First-principles data

Al2MgNa2O12P2Si in I4_1/acd, No. 142
functional: DFT-r2SCAN
atomic volume: 9.6 Å^3/atom

SrY2Al2O7 in I4/mmm
functional: r2SCAN+rVV10
magnetization M: 0.00 Bohr magnetons per atom

yttrium iodide in R-3, No. 148
functional: DFT-r2SCAN
fixed-lattice temperature coefficient of the bandgap dE_g/dT around 300 K using r2SCAN phonons: -0.935 meV/K

CaLa2O2 in I4/mmm, No. 139
functional: DFT-PBEsol
incompressibility: 28 GPa

NaNbTe2 in P-6m2, temperature: 300, doping: 20
functional: a constant relaxation time in r2SCAN with spin-orbit coupling
Seebeck coefficient at 300 K and an electron concentration of 10²⁰ cm⁻³ in the constant relaxation time approximation: -181 uV/K
S (p-type, 10²⁰ cm⁻³, 300 K, constant τ): 138 uV/K

Fe8O28P7Si in P1, No. 1
functional: r2SCAN+U
magnetization M: 0.00 Bohr magnetons per atom

BiO6Rh3 in C2/m, No. 12
functional: DFT-r2SCAN
crystallographic density Dx: 7.74 g/cm3
ΔE vs. competing phases: 92 meV atom⁻¹
cohesive energy (E_coh): 4.48 eV/atom

CuPdSc2 in Fm-3m, No. 225
functional: r2SCAN+rVV10
crystallographic density Dx: 6.24 g/cm3
ΔE vs. competing phases: 5 meV atom⁻¹
cohesive energy (E_coh): 4.82 eV/atom
DOS at the Fermi level: 0.67 per eV per atom

CCoPa in P4_2/mmc, No. 131
functional: DFT-r2SCAN
crystallographic density Dx: 11.05 g/cm3
cohesive energy (E_coh): 6.48 eV/atom
DOS at the Fermi level: 0.741 per eV per atom

Cu2Ni3 in C2/m, No. 12
functional: DFT-PBEsol
atomic volume: 10.7 Å^3/atom

I2Mn10Pd33Rh in Amm2, No. 38, (001)-oriented surface
functional: RPBE
H adsorption energy (RPBE): 0.07 eV
adsorption energy of CO calculated with the RPBE functional: -0.02 eV
RPBE adsorption energy difference ΔE_H − ΔE_CO: 0.09 eV

Zn2ZrO4 in R-3
functional: DFT-r2SCAN
crystallographic density Dx: 5.05 g/cm3
cohesive energy (E_coh): 5.25 eV/atom

O7Sn2Ta2 in P2/c, No. 13
functional: DFT-r2SCAN
computed smallest direct gap: 2.77 eV
computed band gap including spin-orbit coupling: 2.67 eV

BAs in P63mc, (10-10) surface
functional: DFT-r2SCAN
γ_surf: 1.63 J m-2

hexagonal zirconium monoxide
functional: DFT-PBEsol
rigidity modulus: 125 GPa
E: 313 GPa

RhRuY2 in Fm-3m, No. 225
functional: DFT-r2SCAN
crystallographic density Dx: 8.06 g/cm3
ΔE vs. competing phases: 9 meV atom⁻¹
cohesive energy (E_coh): 5.60 eV/atom
DOS at the Fermi level: 0.48 per eV per atom

AlPSe4SiZn2 in I-4, No. 82
functional: the study of doping limits (r2SCAN, against HSE06's band edges)
n-type Fermi-level pinning position below the conduction band edge: 0.95 eV

AsBe2InTe2 in Cmc2_1, No. 36
functional: r2SCAN+rVV10
atomic volume: 24.0 Å^3/atom

Al13Fe3 in R3c, No. 161, (12-32)-oriented surface, NSP calculation
functional: DFT-r2SCAN
γ_surf: 1.50 J m-2

Bi2CaO6 in P321, No. 150, (10-10)-oriented surface, on: anion
functional: DFT-r2SCAN
ΔE_H* (anion site): -2.07 eV

OsPt7Ru8Sc15V in Cm, No. 8
functional: DFT-r2SCAN
incompressibility: 162 GPa

Cu2VI5 in Pm
functional: DFT-r2SCAN
ΔEf: -0.46 eV/atom

RuSi2 in Cmce, No. 64
functional: DFT-r2SCAN
crystallographic density Dx: 6.25 g/cm3
ΔE vs. competing phases: -46 meV atom⁻¹
cohesive energy (E_coh): 5.77 eV/atom

Mg2Se8Ti3 in P2_13, No. 198
functional: r2SCAN+rVV10
atomic volume: 23.3 Å^3/atom